compound & space group & case & method & remark & result \\
\hline
chlorine substituting for oxygen in amorphous gallium zinc oxide with Ga:Zn = 1:1 & - & at an O site originally bonded to Ga at 1.83 Å, Ga at 1.84 Å, Zn at 1.98 Å & HSE06 (relaxed in HSE06) & a learned potential made the glass; not checked against measurements; one site in one model; includes a lasting rearrangement of the glass & Fermi level, counted upwards from the conduction band minimum, at which the ion takes two electrons and parts into a neutral O vacancy and a distant ion (charge +1) -0.05 eV \\
an interstitial N2 molecule in amorphous In-Zn oxide (In:Zn = 5:1) & - & mean over sites beside voids & DD-PBE0 + transition-state theory with r²SCAN prefactors & a learned potential made the glass; not checked against measurements; a lower hop is often missed; one hop doesn't show how mobile it is & log10 of the lowest-barrier hop rate per second for N2 migration, charge 0, at 100 °C -11.4; log10 of the lowest-barrier hop rate per second for N2 migration, charge 0, at 250 °C -4.6; log10 of the lowest-barrier hop rate per second for N2 migration, charge 0, at 400 °C -0.8 \\
GaN & - & Cr(Ga), neutral, 3 unpaired electrons & GGA-PBEsol & from a small supercell, whose images affect the defect strongly; the force constants are rough; sensitive to a small gap between the defect's levels & on-site IFC of Cr (softest axis) 14.7 eV/Å²; on-site force constant of Cr along the intermediate principal axis 15.0 eV/Å²; on-site IFC of Cr (stiffest axis) 19.3 eV/Å² \\
Os & P63/mmc & interstitial N (N(i)) diffusion, in the fastest direction, along [001], under 1 bar each of NH3 and H2, as if the solution stayed dilute and no compound formed & r²SCAN + harmonic transition-state theory & this method missed its lab check on diffusivities; reaching this path from the most stable site may cost more & log₁₀ of the permeability Φ (atoms m⁻¹ s⁻¹) at 100 °C -46.0; log₁₀ of the permeability Φ (atoms m⁻¹ s⁻¹) at 400 °C -15.0; log₁₀ of the permeability Φ (atoms m⁻¹ s⁻¹) at 800 °C -0.4 \\
4H-SiC & - & Ga(Si)-O(C) associate, 4H polytype, charge 0, spin 1/2, on the hexagonal site of Si and the quasi-cubic site of C, about C1 symmetry, nucleus: Si with 4 C at 1.88 to 1.89 Å, 2.9 Å from the atom with the most spin & DD-PBE0 on HSE06 geometries & the isotropic part lacks core polarization & ²⁹Si a_iso -30.5 MHz; anisotropic part b of the silicon-29 hyperfine interaction (where A∥ = a + 2b) -1.17 MHz \\
N on C's site with added H near the interface of nitrided SiO2 on the polar faces of 4H-SiC & - & 6.4 Å into the 4H-SiC from interface 1, the Si face, (0001), of 4H-SiC against nitrided SiO2 & HSE06 hybrid DFT & one site in one model; its depth differs with its charge; not checked against measurements & dissociation energy to interstitial H 4.9 Å inside the 4H-SiC, Fermi level at the top of the 4H-SiC valence band -0.42 eV \\
amorphous ternary oxide containing indium and gallium in a mole ratio of 1 to 2 & - & Ga atom (bonded to 5 O; 2.56 Å from the defect) at an O vacancy holding two H (charge +2; as one H on metal and a hydroxyl; the missing O was bonded to 2 In and 1 Ga; nearest metals Ga at 1.9 Å, In at 2.7 Å, Ga at 3.0 Å, Ga at 3.2 Å and In at 3.4 Å) & HSE06 on r²SCAN geometries & such values missed their lab check; a learned potential made the glass & nuclear quadrupole coupling constant C_Q of ⁷¹Ga -11.7 MHz \\
4-layer stack of MoSi2N4 in AbBcBbA CaAbAaC AbBcBbA BcCaCcB stacking & - & sites lettered from the bottom, anions in capitals & HSE06-D3(BJ) on r²SCAN+rVV10 geometries & not checked against measurements & potential step ΔV (upper minus lower vacuum) 127.9 mV; 2D electric polarization along the upward surface normal 1.132 pC/m \\
gaseous GeCl3(hfac) & - & name: trichloro(hexafluoroacetylacetonato)germane & ωB97M-V without VV10//ωB97X-D3(BJ) & - & permanent dipole moment (PDM) 0.62 D \\
reaction Ir(cod)(Cp)* → Ir(cyclo[CH2CH2CHCHCH2CHCHCH])(Cp)* + H* on Ir(100) & - & cod: 1,5-cyclooctadiene & harmonic transition-state theory on optB88-vdW//rev-vdW-DF2 & the same calculation in rev-vdW-DF2 missed its lab check on barriers & log10 of the forward rate constant in s⁻¹ at 200 °C 6.7; log10 of the forward rate constant in s⁻¹ at 300 °C 7.7; log10 of the forward rate constant in s⁻¹ at 400 °C 8.4; log10 of the reaction probability per gas-surface collision at 300 °C 0.0 \\
polar Pca2₁ phase of HfO2 with 12.5 cat.% Ti & - & (001) film at -2% biaxial strain, one quasi-random Hf28Ti4O64 cell, uniform polarization reversal with oxygen crossing the cation planes, through Pbcm & r2SCAN meta-GGA & not checked against measurements & energy barrier for polarization reversal 129.3 meV per formula unit; energy of the switched state relative to the initial state, with the dopant sites unchanged -0.1 meV per formula unit; c-axis spontaneous polarization, half the polarization change on switching 67.6 μC cm⁻² \\
zinc-blende GaP & F-43m & Sn on P's site, charge +1, spin 1, about C3v symmetry, nucleus: Ga with 4 P at 2.35 to 2.38 Å, 5.98 Å from the atom with the most spin, mean of 6 alike & DD-PBE0 on HSE06 geometries & the ground state is unsure; the isotropic part lacks core polarization & ⁶⁹Ga isotropic hyperfine coupling 4.20 MHz; anisotropic part (A∥ − a_iso)/2 of the ⁶⁹Ga hyperfine interaction 3.23 MHz \\
180° domain wall on (010) in ferroelectric orthorhombic Pca2_1 HfO2 with Si substituted for Hf at the wall & - & with the tetragonal pattern kept and the polar layers in register, at +1% biaxial strain across the polar axis, charge 0, defect at (0, 0, 0) of the non-polar parent's cell, one defect per 53 Å² of wall, wall moving with oxygen staying in its cation tetrahedron & HSE06 on r²SCAN+rVV10 geometries & not checked against measurements; the wall slides freely from some places & overall barrier to wall passage through the defect, lower-barrier direction 1.183 eV; overall migration barrier of the domain wall past the defect in the harder direction 1.183 eV \\
ordered Hf0.5Zr0.5O2 & Pc & S(O), polar orthorhombic phase, Hf and Zr in alternate (001) planes, charge -1, spin 1/2, on the O site with 1 Hf and 2 Zr at a mean 2.11 Å, about C1 symmetry, nucleus: Hf with 7 O at 2.03 to 2.27 Å, 3.42 Å from the atom with the most spin & DD-PBE0 on HSE06 geometries & - & Voronoi spin population of the atom 0.010 electrons \\
an Al vacancy near the interface of pseudomorphic Al0.25Ga0.75N on GaN(0001) & - & 6.1 Å into the Al0.25Ga0.75N from interface 2, the N face, (000-1), of GaN against Al0.25Ga0.75N, at a site bonded to 4 N & HSE06 hybrid DFT & one site in one model; a broken-symmetry spin state & total spin magnetic moment (q = +1) 0.00 μB; d(N–N), shortest across the vacancy in the +1 charge state 3.54 angstrom; maximum on-site spin moment from Hirshfeld partitioning, on N, charge state +1 0.76 μB \\
GaAs & F-43m & interstitial Zn at the Ga core of the Lomer edge dislocation, Burgers vector 1/2⟨110⟩, line along ⟨110⟩, glide plane (001), core structure: 5/7 ring, one defect per 16.0 Å of line & r2SCAN meta-GGA & the crystal between the cell's cores is strongly sheared & d_min(Zn–X) in bulk, X = any neighboring atom, charge state +2 2.51 angstrom; Löwdin charge of Zn in the bulk, charge state +2 1.40 e \\
a shorted capacitor of wurtzite AlN (0001) between Ti-ended TiN(111) electrodes & - & 8 cation planes thick, rock-salt TiN strained to fit the film, abrupt single-domain model, with 1 N added for each outermost cation at its top interface, polarized toward the top interface, at the interface that the polarization points away from & r²SCAN+rVV10 & not checked against measurements & height of the first electrode layer above the film's outermost cations 2.63 angstrom; first-layer buckling of the electrode 0.00 angstrom; Bader charge per unit area of the electrode half nearer the interface 5.23 e/nm²; average Bader charge per N atom in the film's outermost N layer -2.26 e; furthest extent of the film's nitrogen beyond its last cation layer towards the electrode 0.59 angstrom \\
amorphous InGaZnO4 with 6.9 OH per nm² & - & band of the Ga-O stretch of OH bonded to Ga (the lower in wavenumber of 2 such; one mode per cell) at the reacting site before the step O-H* + SiMe3(NMe2) → O-SiMe3* + HNMe2, 1.2 nm² cell & GGA-PBEsol & one small patch, and a learned potential made the glass & avg. bond length (stretching bonds) 1.829 angstrom \\
ZnO & - & N(O)-V(O) associate, charge +2, Cs symmetry & RPBE at r²SCAN's lattice & - & average distance between the defect N atom and 2 neighboring Zn atoms 1.891 angstrom \\
the product complex of the gas-phase silylation Pt(CH3)2(cod) + Si2Cl6 → Pt(SiCl3)(CH3)(cod) + SiCl3CH3 & - & singlet; cod: 1,5-cyclooctadiene & ωB97X-D3(BJ) & - & platinum–carbon distance for the bond that the reaction cleaves 5.61 angstrom; Mayer bond order of the Pt–C bond broken in the reaction 0.00; Si···Si separation for the bond broken by the reaction 4.68 angstrom; Mayer bond index of the scissile Si–Si bond 0.00; r_Pt–Si (bond formed during the reaction) 2.28 angstrom; platinum-silicon bond order from Mayer analysis for the bond that the reaction forms 0.95 \\
AlH(CH3)2Cl* → AlH(CH3)2* + Cl* on Al/Ru-terminated RuAl(110) & - & - & RPBE//rev-vdW-DF2 & this method puts whole depositions too far uphill & reaction energy at infinite separation of the adsorbed species -0.58 eV \\
NbAl3 & I4/mmm & Cd migration by the vacancy mechanism, on Al's site, paired with a vacancy of Al & r2SCAN meta-GGA & - & net Bader charge of the Cd atom in the transition state -0.46 e; local magnetic moment on Cd in the transition state 0 μB; V_rel (saddle point) 5.0 Å^3; minimum Cd-Al distance at the transition state 2.66 angstrom; minimum Cd-Nb distance at the transition state 2.72 angstrom \\
a-HfO2 with OH coverage of 6.7 nm⁻² & - & N atom (in C11H24HfN3; bonded to H, 2 C and Hf; donating an H bond to O) of reacted HfCp(NMe2)3 (split into C9H17HfN2 (on O) and C2H7N (with H from the slab, with no bond to the surface)), coverage 0.84 per nm² & r²SCAN ΔSCF on r²SCAN+rVV10 geometries & not checked against measurements; one small patch, and a learned potential made the glass; other products may be lower & N 1s core-level shift (CLS) vs. N bonded to 2 C and Hf in gas-phase CpHf(NMe2)3, averaged over 3 such atoms 0.60 eV; initial-state N 1s chemical shift relative to N bonded to 2 C and Hf in gaseous HfCp(NMe2)3, averaged over 3 such sites 1.04 eV; final-state (screening) part of the N 1s shift relative to N bonded to 2 C and Hf in gaseous HfCp(NMe2)3, a mean over 3 such atoms -0.44 eV \\
initially bare tetragonal SrTiO3(001), SrO-ended, after adsorbing 5.0 HF per nm² & - & 1.21 nm² cell & r²SCAN+rVV10 & a rebuilt layer, which a real surface needn't reach & vacuum potential energy step change from the unmodified surface, relative to the deep-slab potential 2.59 eV \\